DFT results

Formula, Case, Functional, Remark, Hill bulk modulus [GPa], Hill shear modulus [GPa]
tetragonal P42/nmc HfO2 with Sn substituting 18.8% of the cations, "zero stress, one Hf26Sn6O64 special quasirandom structure (SQS)", r2SCAN+rVV10, "not checked against measurements; the tetragonal cell is distorted, and is tetragonal only on average", 179, 52
monoclinic (P21/c) Hf0.5Zr0.5O2 with Se on 3.12% of the anion sites, "zero stress, one Hf16Zr16O62Se2 special quasirandom structure (SQS)", r2SCAN+rVV10, not checked against measurements, 181, 94
Sm-substituted m-phase Hf0.5Zr0.5O2 (P21/c) with a Sm cation fraction of 6.25% and a compensating O-vacancy fraction of 1.56%, "zero stress, one Hf15Zr15Sm2O63 special quasirandom structure (SQS)", r2SCAN+rVV10, not checked against measurements, 190, 89
"Gd,Ta-codoped polar orthorhombic Hf0.5Zr0.5O2 (Pca2₁) with 12.5% Gd and 12.5% Ta on the cation sites", "zero stress, one Hf12Zr12Gd4Ta4O64 special quasirandom structure (SQS)", r2SCAN meta-GGA, not checked against measurements, 184, 99
"Pca2₁ ZrO2 with 18.8% Tm on cation sites, compensated by vacancies on 4.69% of O sites", "zero stress, one Zr26Tm6O61 special quasirandom structure (SQS)", HSE06 hybrid DFT, not checked against measurements; the polar phase is strongly distorted, 187, 82
polar orthorhombic (Pca21) Hf0.25Zr0.75O2 with Gd on 12.5% of the cation sites and compensating vacancies on 3.12% of the O sites, "stress-free, one quasi-random Zr21Hf7Gd4O62 cell", HSE06 hybrid DFT, "not checked against measurements; the polar phase is strongly distorted; a more distorted form of the stress-free polar phase is lower; uncertain, as one strain is very soft", 179, 65
"(La,Ge):HfO2, tetragonal P42/nmc, 12.5% La plus 6.25% Ge cation-site substitution with compensating vacancies on 3.12% of O sites", "zero stress, one Hf26La4Ge2O62 special quasirandom structure (SQS)", r2SCAN+rVV10, "not checked against measurements; the tetragonal cell is distorted, and is tetragonal only on average", 202, 74
"Pca2₁ Hf0.5Zr0.5O2 with 9.38% Sr on cation sites, compensated by vacancies on 4.69% of O sites", "zero stress, one Zr15Hf14Sr3O61 special quasirandom structure (SQS)", DFT-LDA, not checked against measurements, 200, 81